{"formula": "RhSn4", "sg": "I41/acd, no. 142", "xc": "r2SCAN meta-GGA", "Im ε_inter at ħω = 3 eV": 19, "Im ε_inter at ħω = 5 eV": 7.1}
{"formula": "Ti6C5", "sg": "C2/m, no. 12", "xc": "r2SCAN meta-GGA", "PDOS(EF) of titanium 3d orbitals per eV per atom of Ti": 0.42, "PDOS(EF) of carbon 2p orbitals per eV per atom of C": 0.069}
{"formula": "NaTlV2Cl8", "sg": "R-3", "xc": "r2SCAN+U+rVV10 shifted to the HSE06 gap", "zero-frequency electronic refractive index": 1.81, "high-frequency relative permittivity": 3.27, "RI at 589 nm": 1.85, "birefringence in the long-wavelength limit": 0.005, "double refraction for 589 nm light": 0.006, "constringence": 23}
{"formula": "Ni5Pt2", "sg": "C2/m", "xc": "r2SCAN meta-GGA", "remark": "metallic, and in good metals electrons carry most of the heat", "bulk modulus divided by modulus of rigidity": 2.49, "longitudinal speed of sound [km/s]": 5.06, "transverse sound velocity [km/s]": 2.59, "average speed of sound [km/s]": 2.90, "Debye temperature (ΘD) [K]": 376, "minimum lattice contribution to the thermal conductivity [W/m·K]": 1.1}
{"formula": "SrPd2Zn5", "sg": "Immm, no. 71", "xc": "r2SCAN meta-GGA", "formation energy [eV per atom]": -0.38}
{"formula": "K2MgPuO6", "sg": "Fm-3m, no. 225", "xc": "r2SCAN meta-GGA", "O 2p PDOS per atom integrated over occupied states": 4.7, "band center ε_2p − E_VBM of occupied O states [eV]": -1.94}
{"formula": "MgNiPt2", "sg": "I4/mmm, no. 139", "xc": "r2SCAN meta-GGA", "electronic density of states N(EF) with SO coupling [per eV per atom]": 0.63, "cohesive energy including spin-orbit coupling [eV per atom]": 4.62}
{"formula": "Hf3NbFe4", "sg": "P4/mmm, no. 123", "xc": "r2SCAN meta-GGA", "PDOS(EF) of hafnium 5d orbitals per eV per atom of Hf": 0.29, "PDOS(EF) of niobium 4d orbitals per eV per atom of Nb": 0.72, "PDOS(EF) of iron 3d orbitals per eV per atom of Fe": 0.42}
{"formula": "K2In2Te3", "sg": "C2/m", "xc": "r2SCAN+rVV10", "electron density-of-states effective mass [m_0]": 0.25, "effective density of states in the conduction band at 300 K [per cm³]": 3.2e+18, "energy separation between the two lowest conduction bands [eV]": 1.05, "hole effective mass [m_0]": 0.80, "hole density-of-states effective mass [m_0]": 1.3, "effective DOS Nv (T = 300 K) [per cm³]": 3.9e+19}
{"formula": "Rb2ThUN4", "sg": "P2/m, no. 10", "xc": "r2SCAN meta-GGA", "Rb 4p PDOS per atom integrated over occupied states": 5.9, "band center ε_4p − E_VBM of occupied Rb states [eV]": -11.97, "Th 6d PDOS per atom integrated over occupied states": 1.8, "band center ε_6d − E_VBM of occupied Th states [eV]": -2.33, "Th 5f PDOS per atom integrated over occupied states": 0.7, "band center ε_5f − E_VBM of occupied Th states [eV]": -1.31}
{"formula": "Sc2PtCu2", "sg": "Immm, no. 71", "xc": "r2SCAN meta-GGA", "formation energy [eV per atom]": -0.61}
{"formula": "LaY2Sc2", "sg": "P4/mbm", "xc": "r2SCAN meta-GGA", "Re(ε) at 633 nm": -4.2, "imaginary relative permittivity (2nk) at 633 nm": 22}
{"formula": "Cs3MnI5", "sg": "I4/mcm", "xc": "r2SCAN+U+rVV10", "TCW [K]": -0.25}
{"formula": "LaGaSb2", "sg": "P6/mmm, no. 191", "xc": "r2SCAN+rVV10", "computed SOC-corrected band gap [eV]": 0.00}
{"formula": "Ni4Pt5Ag", "sg": "P4/mmm, no. 123", "xc": "r2SCAN meta-GGA", "average Bader volume of Ni [Å^3]": 9.8, "average Bader volume of Pt [Å^3]": 16.7, "average Bader volume of Ag [Å^3]": 14.7}
{"formula": "TiMnPt2Ga2", "sg": "P-3m1, no. 164", "xc": "r2SCAN meta-GGA", "electronic density of states N(EF) with SO coupling [per eV per atom]": 0.40}